According to HISS, interstitial H in non-crystalline In2O3 (remark: a learned potential made the glass; not checked against measurements; in r2SCAN it would probably ionise first at some sites; a larger cell would probably lower r2SCAN's barrier at some sites) has a spread (1σ) over sites in the smallest single-hop diffusion barrier of H among the cations, charge state -1 of 0.39 eV.
According to harmonic transition-state theory on rev-vdW-DF2, the dissociation of SiBr4* into SiBr3* and Br* on the Si-terminated Mo3Si(110) surface precovered with 11.8 Si atoms/nm² (1.35 nm² surface supercell) (remark: this method missed its lab check on clean surfaces' barriers; the surface itself rearranges; the saddle is mainly another motion than the bond's breaking) has a log10 of the reverse rate constant in s⁻¹ at 300 °C, per site at unit coverages of -1.1.
At the LAK on r²SCAN geometries level, an O atom (bonded to 1 Ga and 3 Zn at 1.82 to 2.13 Å) in amorphous GaZnO_x (Ga/Zn = 1/1) (defect-free quenched configuration #6) (remark: such values missed their lab check; a learned potential made the glass) shows a ¹⁷O C_Q of 2.97 MHz.
At the RPBE on r²SCAN+rVV10 geometries level, a zero-bias MIM junction of FE Hf0.5Zr0.5O2(001) (Pca2_1) with W(110) on both sides (bcc W strained to fit an ordered-alloy film of 8 cation layers, sharp interfaces, single domain, P defined relative to cubic fluorite, top-electrode interface with 100% La substitution in the outermost cation layer and 1/2 O removed per substituent, poled toward the top electrode) (remark: not checked against measurements) shows a change in conduction band offset at the top electrode relative to the stoichiometric interface of -0.41 eV.
At the LC-ωPBE-D3(BJ)/SMD//B3LYP-D4 level, the wet-chemical oxidation of the Ge-Si bond in SiGe (GeH(SiH3)2-SiH3 cluster) by F⁻-containing aqueous H2O2 (nonconcerted oxidation, 3 additional explicit H₂O, 1 M preformed etchant complex) (remark: this method missed its lab check; the change with temperature is unreliable; ωB97M-V's barriers for Ge and SiGe are far above those from measured etch rates) shows a log10 k (Eyring, per bond, k in s⁻¹, 80 °C, 1 M preassociated etchant) of -8.2.
At the PBEsol on r²SCAN geometries level, an extra Ni atom in amorphous La2Hf2O7 (mean over cells' lowest sites) (remark: not checked against measurements; a learned potential made the glass) shows a charge-state transition level (3+/2+) referenced to the VBM of 0.69 eV, a charge-state transition level (2+/1+) referenced to the VBM of 1.20 eV, a charge-state transition level (1+/0) referenced to the VBM of 1.83 eV and a charge-state transition level (0/1-) referenced to the VBM of 3.43 eV.
According to PBEsol at r²SCAN's lattice, Cl on O's site next to N on O's site in Cu2O [Pn-3m] (charge 0, Cs symmetry) (remark: the structure may be metastable in r2SCAN) has a mean separation of the defect's nitrogen atom from 4 neighbouring copper atoms of 1.845 Å.
At the GGA-PBEsol level, Ca at the Cu/TiN coincidence phase boundary with (111) planes facing each other and N-terminated TiN (1 solute per 0.66 nm², 4:3 surface unit cell match, twist angle 30°, TiN strain -2.4% and -2.4%) (remark: not checked against measurements; an idealized interface, with no sites tried inside the TiN; may depend strongly on the coverage; the two sides sheared, so it depends on the coverage) shows a solute segregation energy to the lowest-energy site from a substitutional site in bulk Cu (negative if bound) of -1.89 eV.
According to RPBE, a complex of nitrogen replacing sulfur and phosphorus replacing sulfur (NS–PS) in 2H-molybdenum disulfide [P63/mmc] (2H polytype, at the measured lattice, charge 0, C3v symmetry, local vibrational mode: the highest of 2, 2-fold degenerate) (remark: the structure may be metastable in r2SCAN) has a vibrational frequency in the harmonic approximation of 642 cm⁻¹.
At the HSE06 on r²SCAN geometries level, an In atom (bonded to 5 O; 3.30 Å from the defect) at an O vacancy holding two H (charge +2; as one H on metal and a hydroxyl; the missing O was bonded to 1 In and 2 Zn; nearest metals Zn at 1.7 Å, In at 2.1 Å, Zn at 2.5 Å, In at 3.4 Å and In at 3.5 Å) in amorphous InZnO_x (In/Zn = 2/1) (remark: such values missed their lab check, which had only other elements; a learned potential made the glass) shows a ¹¹⁵In quadrupolar coupling constant C_Q of 191 MHz.
According to r²SCAN ΔSCF on HSE06 geometries, an added O atom (bonded to 1 As at 1.79 Å and 1 In at 2.08 Å with an angle of 125°; 1.5 Å into the In0.5Ga0.5As from the interface) at an As dangling bond (backed by one As, one Ga and one In) with O in place of the As (charge 0; 1.5 Å into the In0.5Ga0.5As from the interface) in a stack of Al2O3 on the As-terminated In0.5Ga0.5As(001) surface (remark: atoms' shifts narrowly missed their lab check; one small model of the interface; the alloy is an ordered stand-in; includes this model's interface dipole) has an oxygen 1s binding energy minus its average over the interior of the amorphous Al2O3 lacking the defect of -3.08 eV.
According to ωB97M-V//ωB97X-D3(BJ), the gas-phase protolysis SiF4 + (CH3)2NNH2 → SiF3NHN(CH3)2 + HF has an Eckart transmission coefficient for the highest-energy transition state at 100 °C of 1.4, an Eckart transmission coefficient for the highest-energy transition state at 200 °C of 1.2, an Eckart transmission coefficient for the highest-energy transition state at 300 °C of 1.1 and an Eckart transmission coefficient for the highest-energy transition state at 400 °C of 1.1.
At the rev-vdW-DF2 level, the decomposition of adsorbed HfBr3 to adsorbed HfBr2 and adsorbed Br on silicon-terminated HfSi(210) (indexed with b < c < a) (remark: this method puts whole depositions too far uphill) shows a ΔE_r (each adsorbed species calculated separately) of 0.52 eV.
According to r²SCAN on HSE06 geometries, chlorine replacing oxygen (ClO) in cubic yttrium oxide [Ia-3] (charge 0, spin 1/2, about C1 symmetry, nucleus: Y with 5 O at 2.18 to 2.44 Å and 1 Cl at 2.64 Å, with the most spin) (remark: hardly checked against measurements for such a metal; the orbital term is left out, and may be large; the isotropic part lacks core polarization) has an isotropic HFCC of ⁸⁹Y of -83.0 MHz and an A_dip(⁸⁹Y) (A∥ = A_iso + 2A_dip) of -4.90 MHz.
According to rev-vdW-DF2, Cu(CH3CH(CH3)NC(CH3)NC(CH3)CH3) adsorbed on Al/Cu-terminated θ-CuAl2(101) has a shortest interfacial Cu–Al bond, adsorbate Cu to surface Al of 2.42 Å, a shortest adsorbate-surface Cu-Cu bond length of 2.58 Å, a shortest interfacial C–Al bond, adsorbate C to surface Al of 2.07 Å, a shortest interfacial N–Al bond, adsorbate N to surface Al of 1.94 Å, a maximum C-C bond length within the adsorbate of 1.54 Å and a maximum C-N bond length within the adsorbate of 1.50 Å.
According to CCSD(T)//ωB97X-D3(BJ), the gas-phase addition OsO4 + H2S → OsO3(OH)(SH) (remark: not checked against measurements; its basis overbinds saddles with such heavy atoms, so the barrier is probably too low) has an enthalpy barrier at 298 K with respect to the free reactants on the singlet potential energy surface of 112.6 kJ mol⁻¹.
According to RPBE ΔSCF on r²SCAN+rVV10 geometries, an O atom (bonded to C, and to Cu of the surface; accepting an H bond from O) of intact adsorbed acetylacetone (enol) on clean Cu(100) surface (coverage 0.99 × 10¹⁴ cm⁻²) (remark: not checked against measurements) has a core-level O 1s binding-energy shift (relative to O bonded to C in gaseous Hacac, after adding the adsorbate-free surface's work function) of -2.01 eV.
At the HSE06-D3(BJ)//r²SCAN+rVV10 with a ωB97M-V cluster correction level, the etch step (*Si)2(*SiCl)SiCl + Br(g) → Si-Br-Si, with the radical bridging the two atoms whose bond has parted (Br• breaking the Si-Si dimer bond) on Si(100)-(2×1) surface with every surface dimer terminated by one Cl per atom (surface unit cell of 1.18 nm²) (remark: r2SCAN+rVV10 missed its lab check on barriers; a barrierless path may exist; other bonds change too; semilocal DFT tends to lower or remove radicals' barriers; the path was followed in a higher electronic state; the saddle covers only part of the step) shows an activation energy from the adsorbed state of 0.26 eV.
At the RPBE//rev-vdW-DF2 level, the elementary step SiH2I2* → SiHI2* + H* on CoSi2(111) (Si termination) with PF3 pre-adsorbed at 1.8 per nm² (1.12 nm² surface supercell) (remark: the clean surface's value is doubtful) shows an E_TS(covered) − E_TS(clean), both relative to the gas phase of 0.39 eV.
According to DFT-LDA, m-ZrO2 (P21/c) with 1.56% N and 1.56% Cl on the anion sublattice (fully relaxed Zr32O62NCl supercell) has an ε_r^S (static, mean) of 19.9, a lowest principal low-frequency permittivity at constant strain, electronic plus ionic of 16.4, an intermediate principal low-frequency dielectric constant at constant strain, ionic plus electronic of 20.8 and a largest principal static ε_r at constant strain of 22.5.
According to DFT-LDA, wurtzite GaN co-doped with Ca (8.33% of cation sites) and Ti (8.33% of cation sites) ((0001)-oriented film at +2% biaxial strain, single Ga40Ca4Ti4N48 special quasirandom structure, lowest unconstrained polarization-switching path found for 48 formula units) (remark: not checked against measurements) has a polarization reversal barrier of 83.2 meV per formula unit.
According to ωB97X-D3(BJ), the saddle point for the gas-phase MoF6 + CH3SH → Mo(CH3S)F5 + HF protonolysis reaction (along the singlet reaction coordinate) has a length of the forming H–F bond of 1.19 Å and a MBO(H···F) for the bond being formed of 0.39.
According to G0W0@ωB97X-D3(BJ)//ωB97X-D3(BJ), gaseous AcOMe (name: methyl acetate) has an electron binding energy of occupied level 7, numbered downward from the highest with degenerate levels taken together of 15.3 eV, an electron binding energy of occupied level 8, numbered downward from the highest with degenerate levels taken together of 16.6 eV, an electron binding energy of occupied level 9, numbered downward from the highest with degenerate levels taken together of 17.0 eV and an electron binding energy of occupied level 10, numbered downward from the highest with degenerate levels taken together of 19.2 eV.
At the r²SCAN+rVV10//rev-vdW-DF2 level, the elementary step SiH3Cl* → SiH2Cl* + H* on NiSi(111) (Ni/Si termination, CO precoverage 8.6 nm⁻²) (1.16 nm² surface supercell) (remark: the same calculation in rev-vdW-DF2 missed its lab check on clean surfaces' barriers; the surface itself rearranges) shows a barrier height from the adsorbed reactant to the transition state of 1.00 eV and a transition-state level on the energy profile, with the gas-phase reactant as zero of 0.57 eV.
According to r²SCAN, potassium replacing aluminum (KAl) in AlMo3 [Pm-3n] (chemical potentials bounded by the elemental phases or spontaneous vacancy formation, competing compounds not considered) (remark: not checked against measurements) has a defect formation energy of dissolved K, Mo-rich chemical potentials, bulk K reference of 7.66 eV and a defect formation energy of dissolved K, Al-rich chemical potentials, bulk K reference of 8.68 eV.
At the rev-vdW-DF2 level, the step Al(CH3)Cl* → AlCl* + CH3* on the (001) surface of η2-CuAl (b < c < a) with Al/Cu termination shows an Al-C separation at the saddle point for the dissociating bond of 3.05 Å, a rigid-slab imaginary frequency at the first-order saddle point, given as a positive number of 19 cm⁻¹, a net Bader charge of the adsorbate at the transition state of -0.88 e and a ZPE correction to the forward barrier of -0.02 eV.
According to RPBE, the nitrogen interstitial (N_i) in rock salt tantalum carbide (ground-state configuration along the migration path) (remark: not checked against measurements) has a lowest eigenvalue of the elastic dipole tensor (positive for lattice expansion) of 19.6 eV, an intermediate eigenvalue of the elastic dipole tensor (positive for lattice expansion) of 19.6 eV and a P_1 (elastic dipole principal values ordered P_1 ≥ P_2 ≥ P_3, positive for dilatation of the crystal) of 25.6 eV.
At the RPBE//rev-vdW-DF2 level, CH3CH(CH3)OH* → CH3CH(CH2)OH* + H* on Rh(111) precovered with 9.9 F/nm² (1.01 nm² surface supercell) shows a barrier height from the adsorbed reactant to the transition state of 1.03 eV and an E_TS(covered) − E_TS(clean), both relative to the gas phase of -0.18 eV.
At the HSE06 ΔSCF on r²SCAN+rVV10 geometries level, a C atom (in C5H14OSbSiTe; bonded to 3 H and Si; one of 3 alike) of the adsorbed product of the step O-Sb(OEt)2* + Te(SiMe3)2 → O-Sb(OEt)(Te(SiMe3))* + SiMe3(OEt) (earlier: Sb(OEt)3 binds at O-H and loses OEt as EtOH) on α-cristobalite SiO2(101) surface with 4.9 single silanol groups per nm² (coverage 0.61 × 10¹⁴ cm⁻²) (remark: its lab check passed, but had no case like this; the product may have lower forms; less sure, as electrons probably drifted into a level that the hole pulls down) shows a C 1s core-level binding energy (CLBE, from the surface's pre-adsorption vacuum level, aligned to one measured peak) of 289.77 eV.
According to ωB97X-D3(BJ), the gas-phase silylation Sc(Me-amd)Cp2 + Si2H6 → Sc(SiH3)Cp2 + SiH3N(C(CH3)(NCH3))(CH3) (Me-amd: N,N'-dimethylacetamidinate) has a S(TS) − S(separated reactants) at 298 K and 1 bar on the singlet spin surface of -232.5 J/(mol K) and a ΔZPE‡ (singlet, relative to separated reactants) of 19.2 kJ mol⁻¹.
According to ωB97X-D3(BJ), the bimolecular gas-phase exchange Al(C2H5)2Cl + Zn(C2H5)2 → Al(C2H5)3 + Zn(C2H5)Cl has a reaction entropy ΔS_r (298 K, 1 bar) of -6.9 J/(mol K) and a zero-point energy correction to the reaction enthalpy of -1.2 kJ mol⁻¹.
At the PBEsol on r²SCAN geometries level, Ag migration by the interstitial mechanism in TaN [P-62m] (remark: not checked against measurements) shows an in-plane migration barrier, (001) plane of 2.92 eV, a 3D migration barrier of 3.05 eV, an energy of the true interstitial relative to the lowest-energy configuration, in which it occupies a host site of 0.74 eV and a direct interstitial hopping barrier (no intermediate substitutional configuration) of 2.30 eV.